{"compound": "CdHgZnSe3", "space_group": "P3m1", "method": "DFT-PBEsol", "bulk modulus K [GPa]": 55}
{"compound": "Sr2Ca2Bi2O", "space_group": "Imm2", "method": "DFT-r2SCAN", "bulk modulus K [GPa]": 39}
{"compound": "tetragonal rutile tin dioxide", "measured": "bulk modulus 203 GPa (polycrystal, 293 K, adiabatic)", "method": "PET-OMAD-S (machine-learned potential)", "bulk modulus K [GPa]": 182}
{"compound": "CdScAlTe4", "space_group": "I-4", "method": "SevenNet-l3i5 (machine-learned potential)", "bulk modulus K [GPa]": 22}
{"compound": "Ti2AgAl5", "space_group": "P2", "method": "PET-OMat-S (machine-learned potential)", "bulk modulus K [GPa]": 96}
{"compound": "Fe2PtCo", "space_group": "I4/mmm", "method": "SevenNet-0 (machine-learned potential)", "bulk modulus K [GPa]": 171}
{"compound": "rock-salt silver bromide", "system": "started as P21/m", "measured": "bulk modulus 40.7 GPa (298 K, adiabatic)", "method": "PET-OMAD-S (machine-learned potential)", "bulk modulus K [GPa]": 51}
{"compound": "Cd2SSe", "space_group": "P3m1", "system": "on the lattice of Hg2SSe", "method": "DFT-r2SCAN", "bulk modulus K [GPa]": 49}
{"compound": "TiWO5", "space_group": "Pmn21", "method": "PET-OMat-S (machine-learned potential)", "bulk modulus K [GPa]": 158}
{"compound": "B1 gallium arsenide", "measured": "GaAs (zincblende, F-43m): bulk modulus 75.5 GPa (300 K)", "method": "MACE-MPA-0 (machine-learned potential)", "bulk modulus K [GPa]": 74}
{"compound": "CdZnTe2", "space_group": "P-4m2", "method": "PET-OMAD-S (machine-learned potential)", "bulk modulus K [GPa]": 43}
{"compound": "RbKCa2F6", "space_group": "Fm-3m", "method": "SevenNet-l3i5 (machine-learned potential)", "bulk modulus K [GPa]": 46}
{"compound": "NaTi2CP", "space_group": "P4mm", "method": "PET-OMAD-S (machine-learned potential)", "bulk modulus K [GPa]": 47}
{"compound": "Si3N2P2", "space_group": "Pm", "method": "MACE-MPA-0 (machine-learned potential)", "bulk modulus K [GPa]": 62}
{"compound": "Co2FeGa", "space_group": "Fm-3m", "method": "DFT-PBEsol", "bulk modulus K [GPa]": 216}
{"compound": "Sb7As", "space_group": "R3m", "method": "DFT-PBE", "bulk modulus K [GPa]": 34}
{"compound": "magnesium metagermanate", "space_group": "Cm", "measured": "MgGeO3 (ilmenite, R-3): bulk modulus 195 GPa (powder, isothermal, diamond anvil cell XRD)", "method": "SevenNet-0 (machine-learned potential)", "bulk modulus K [GPa]": 93}
{"compound": "wurtzite aluminum antimonide", "measured": "AlSb (zincblende, F-43m): bulk modulus 57 GPa (EDXD)", "method": "DFT-PBEsol", "bulk modulus K [GPa]": 54}
{"compound": "Ti3Hf3C4Si2", "space_group": "P3m1", "method": "SevenNet-l3i5 (machine-learned potential)", "bulk modulus K [GPa]": 176}
{"compound": "double perovskite Cs2NaInF6", "method": "MACE-MPA-0 (machine-learned potential)", "bulk modulus K [GPa]": 32}
{"compound": "Ba2ScSbS6", "space_group": "Fm-3m", "method": "PET-OMat-S (machine-learned potential)", "bulk modulus K [GPa]": 58}
{"compound": "ZrTiV2N4", "space_group": "P2/m", "method": "MACE-MPA-0 (machine-learned potential)", "bulk modulus K [GPa]": 244}
{"compound": "Zr2TiSnS8", "space_group": "P2/m", "method": "DFT (LDA)", "bulk modulus K [GPa]": 47}
{"compound": "PtRhCu2", "space_group": "R3m", "method": "SevenNet-l3i5 (machine-learned potential)", "bulk modulus K [GPa]": 195}